DFT results

Calculations on CH₃N₂ORb (Pbca, orthorhombic) with r2SCAN+rVV10 shifted to the HSE06 gap yield a static refractive index n(0) of 1.63, an ε_∞ of 2.65, a 589 nm refractive index of 1.65, a birefringence in the long-wavelength limit of 0.075, a birefringence at a wavelength of 589 nm of 0.081 and an Abbe no. of 50. Calculations on rhodium vanadate (I4₁md, tetragonal) with r2SCAN shifted to the HSE06 gap yield a static refractive index n(0) of 3.46, an ε_∞ of 12.0, a 589 nm refractive index of 5.01, a birefringence in the long-wavelength limit of 0.261, a birefringence at a wavelength of 589 nm of 0.737 and an optical absorption edge at 1 μm⁻¹ (direct transitions only) of 1.73 eV. Calculations on DyMo2SbO9 (C2/c) with r2SCAN shifted to the HSE06 gap yield a static refractive index n(0) of 2.04, an ε_∞ of 4.18, a 589 nm refractive index of 2.10, a birefringence in the long-wavelength limit of 0.035, a birefringence at a wavelength of 589 nm of 0.041 and an Abbe no. of 24. Calculations on barium tartrate (P2₁/c, monoclinic) with r2SCAN+rVV10 shifted to the HSE06 gap yield a static refractive index n(0) of 1.67, an ε_∞ of 2.78, a 589 nm refractive index of 1.68, a birefringence in the long-wavelength limit of 0.060, a birefringence at a wavelength of 589 nm of 0.063 and an Abbe no. of 62. Calculations on BaNiUS₄ (P1̄, triclinic) with r2SCAN shifted to the HSE06 gap yield a static refractive index n(0) of 3.00, an ε_∞ of 8.99, a 589 nm refractive index of 3.01, a birefringence in the long-wavelength limit of 0.877, a birefringence at a wavelength of 589 nm of 0.232 and an optical absorption edge at 1 μm⁻¹ (direct transitions only) of 1.66 eV. With r2SCAN+U shifted to the HSE06 gap, we obtain for Bi₂Fe₂Ga₂O₉ (Pbam, orthorhombic) a static refractive index n(0) of 2.10, an ε_∞ of 4.39, a 589 nm refractive index of 2.17, a birefringence in the long-wavelength limit of 0.012, a birefringence at a wavelength of 589 nm of 0.013 and an Abbe no. of 20. With r2SCAN+U shifted to the HSE06 gap, we obtain for lithium iron(III) pyrophosphate (C2, monoclinic) a static refractive index n(0) of 1.75, an ε_∞ of 3.08, a 589 nm refractive index of 1.79, a birefringence in the long-wavelength limit of 0.043, a birefringence at a wavelength of 589 nm of 0.049 and an Abbe no. of 27. Calculations on potassium lead chloride (P2₁/c, monoclinic) with r2SCAN+rVV10 shifted to the HSE06 gap yield a static refractive index n(0) of 2.02, an ε_∞ of 4.09, a 589 nm refractive index of 2.09, a birefringence in the long-wavelength limit of 0.016, a birefringence at a wavelength of 589 nm of 0.016 and an Abbe no. of 23. With r2SCAN+rVV10 shifted to the HSE06 gap, we obtain for Sn(BF₄)I (C2/m, monoclinic) a static refractive index n(0) of 1.85, an ε_∞ of 3.44, a 589 nm refractive index of 1.92, a birefringence in the long-wavelength limit of 0.299, a birefringence at a wavelength of 589 nm of 0.357 and an Abbe no. of 18. Calculations on Tl2AgNp3O12 (R-3m) with r2SCAN shifted to the HSE06 gap yield a static refractive index n(0) of 2.32, an ε_∞ of 5.37, a 589 nm refractive index of 2.50, a birefringence in the long-wavelength limit of 0.037, a birefringence at a wavelength of 589 nm of 0.138 and an optical absorption edge at 1 μm⁻¹ (direct transitions only) of 2.88 eV. Calculations on ThCr2Si2-type TlCo₂Se₂ with r2SCAN shifted to the HSE06 gap yield a static refractive index n(0) of 3.73, an ε_∞ of 13.9, a 589 nm refractive index of 3.87, a birefringence in the long-wavelength limit of 0.288, a birefringence at a wavelength of 589 nm of 0.600 and an optical absorption edge at 1 μm⁻¹ (direct transitions only) of 1.10 eV. With r2SCAN shifted to the HSE06 gap, we obtain for Cs₂TlSc₃F₁₂ (R3̄m, rhombohedral) a static refractive index n(0) of 1.53, an ε_∞ of 2.33, a 589 nm refractive index of 1.54, a birefringence in the long-wavelength limit of 0.048, a birefringence at a wavelength of 589 nm of 0.051 and an Abbe no. of 58. With r2SCAN+rVV10 shifted to the HSE06 gap, we obtain for K3SbS4 (I-43m) a static refractive index n(0) of 2.03, an ε_∞ of 4.11, a 589 nm refractive index of 2.11, an Abbe no. of 15, an optical absorption edge at 1 μm⁻¹ (direct transitions only) of 3.65 eV and a theoretical absorption onset energy minus bandgap of 0.28 eV. Calculations on LiHgAs (Fddd) with r2SCAN shifted to the HSE06 gap yield a static refractive index n(0) of 3.05, an ε_∞ of 9.28, a 589 nm refractive index of 3.76, a birefringence in the long-wavelength limit of 0.206, a birefringence at a wavelength of 589 nm of 0.172 and an optical absorption edge at 1 μm⁻¹ (direct transitions only) of 1.82 eV. With r2SCAN+rVV10 shifted to the HSE06 gap, we obtain for Rb3La2DySe6 (C2/m) a static refractive index n(0) of 2.24, an ε_∞ of 5.01, a 589 nm refractive index of 2.38, a birefringence in the long-wavelength limit of 0.114, a birefringence at a wavelength of 589 nm of 0.155 and an Abbe no. of 11. With r2SCAN+rVV10 shifted to the HSE06 gap, we obtain for Ho2Te5O13 (P-1) a static refractive index n(0) of 2.08, an ε_∞ of 4.34, a 589 nm refractive index of 2.15, a birefringence in the long-wavelength limit of 0.062, a birefringence at a wavelength of 589 nm of 0.070 and an Abbe no. of 25. With r2SCAN+rVV10 shifted to the HSE06 gap, we obtain for Rb₆HgS₄ (P6₃mc, hexagonal) a static refractive index n(0) of 1.96, an ε_∞ of 3.86, a 589 nm refractive index of 2.09, a birefringence in the long-wavelength limit of 0.013, a birefringence at a wavelength of 589 nm of 0.015 and an optical absorption edge at 1 μm⁻¹ (direct transitions only) of 2.61 eV. With r2SCAN+rVV10 shifted to the HSE06 gap, we obtain for C₁₂H₆N₂O₂S₂ (P2₁/c, monoclinic) a static refractive index n(0) of 2.23, an ε_∞ of 4.97, a 589 nm refractive index of 2.19, a birefringence in the long-wavelength limit of 0.272, a birefringence at a wavelength of 589 nm of 0.596 and an optical absorption edge at 1 μm⁻¹ (direct transitions only) of 1.61 eV. With r2SCAN shifted to the HSE06 gap, we obtain for NaLa₂PaN₄ (Fmm2, orthorhombic) a static refractive index n(0) of 2.62, an ε_∞ of 6.87, a 589 nm refractive index of 2.89, a birefringence in the long-wavelength limit of 0.120, a birefringence at a wavelength of 589 nm of 0.105 and an optical absorption edge at 1 μm⁻¹ (direct transitions only) of 2.19 eV. Calculations on NiCoF₄ (Cmmm, orthorhombic) with r2SCAN+U shifted to the HSE06 gap yield a static refractive index n(0) of 1.55, an ε_∞ of 2.41, a 589 nm refractive index of 1.56, a birefringence in the long-wavelength limit of 0.023, a birefringence at a wavelength of 589 nm of 0.023 and an Abbe no. of 64. With r2SCAN+U shifted to the HSE06 gap, we obtain for Mg14FeVO16 (P4/mmm) a static refractive index n(0) of 1.75, an ε_∞ of 3.06, a 589 nm refractive index of 1.77, a birefringence in the long-wavelength limit of 0.017, a birefringence at a wavelength of 589 nm of 0.021 and an Abbe no. of 54. Calculations on Tl₃Ce₂ScS₆ (C2/m, monoclinic) with r2SCAN+rVV10 shifted to the HSE06 gap yield a static refractive index n(0) of 2.44, an ε_∞ of 5.96, a 589 nm refractive index of 2.57, a birefringence in the long-wavelength limit of 0.042, a birefringence at a wavelength of 589 nm of 0.047 and an optical absorption edge at 1 μm⁻¹ (direct transitions only) of 2.49 eV. With r2SCAN shifted to the HSE06 gap, we obtain for cadmium chromate (C2/m, monoclinic) a static refractive index n(0) of 2.08, an ε_∞ of 4.34, a 589 nm refractive index of 2.17, a birefringence in the long-wavelength limit of 0.059, a birefringence at a wavelength of 589 nm of 0.059 and an Abbe no. of 16. With r2SCAN+rVV10 shifted to the HSE06 gap, we obtain for C₈H₂₄Cl₆N₂Re (Fm3̄m, cubic) a static refractive index n(0) of 1.60, an ε_∞ of 2.55, a 589 nm refractive index of 1.62, an Abbe no. of 30, an optical absorption edge at 1 μm⁻¹ (direct transitions only) of 4.85 eV and a theoretical absorption onset energy minus bandgap of 1.55 eV.